Calculated properties

## orthorhombic ScNbPt2Sn2 (Pmn2_1)
r²SCAN results
refractive index for light polarized along the a axis: 4.212
refractive index for light polarized along the b axis: 4.169
refractive index for light polarized along the c axis: 4.180

## orthorhombic BaCaMgSbP (Cmc2_1)
HSE06 + SOC results
intrinsic carrier density at 600 K: 4.3e+14 per cm³
intrinsic carrier density at 900 K: 4.1e+16 per cm³

## HoAgSn (P63mc), holes
r²SCAN + SOC results
remark: The undoped crystal's own electrons and holes change the coefficient by 10 μV/K or more up to 10²⁰ per cm³ at 300 K, up to 10²⁰ at 600 K and up to 10²¹ at 900 K, and the second set's often at heavier doping and lower temperature too. Those values, of which some even have their sign reversed, hang on the overlap, and on giving electrons and holes the same relaxation time. r2SCAN can close a real gap. In the DFT code and without spin-orbit coupling, HSE06 gives these bands no gap
Seebeck coefficient at 900 K and a carrier concentration of 1e+18 cm⁻³: -31 uV/K
Seebeck coefficient at 900 K and a carrier concentration of 1e+19 cm⁻³: -30 uV/K
Seebeck coefficient at 900 K and a carrier concentration of 1e+20 cm⁻³: -29 uV/K
Seebeck coefficient at 900 K and a carrier concentration of 1e+21 cm⁻³: 18 uV/K

## MnNb2O6 (Pbcn)
r²SCAN+U results
Mn a-axis RMS displacement at 298 K: 0.078 Å
u_rms(Mn) along b at 298 K: 0.084 Å
Mn c-axis RMS displacement at 298 K: 0.076 Å
Nb a-axis RMS displacement at 298 K: 0.064 Å
u_rms(Nb) along b at 298 K: 0.064 Å
Nb c-axis RMS displacement at 298 K: 0.060 Å

## sperrylite (PtAs2)
HSE06 + SOC results
S (undoped, τ ∝ 1/DOS, 600 K): -461 uV/K
S (undoped, τ ∝ 1/DOS, 900 K): -300 uV/K

## Ba4Ti3O10 (Fmm2)
r²SCAN results
pressure derivative of the highest mode frequency: 4.3 cm-1/GPa
mode Grüneisen parameter of the highest-frequency phonon: 0.67
lowest mode gamma of vibrations at 50 cm-1 or higher: -6.68
bulk modulus B: 103 GPa

## orthorhombic ZnGaAlO4 (Imma)
r²SCAN results
ε_s: 9.6

## Ba2ZnGe2OS6 (P-421m), electrons
HSE06 + SOC results
largest ratio of power factor to scattering time at 300 K: 2.4 ×10¹⁰ W/(m K² s)
largest ratio of power factor to scattering time at 600 K: 9.2 ×10¹⁰ W/(m K² s)
largest ratio of power factor to scattering time at 900 K: 17 ×10¹⁰ W/(m K² s)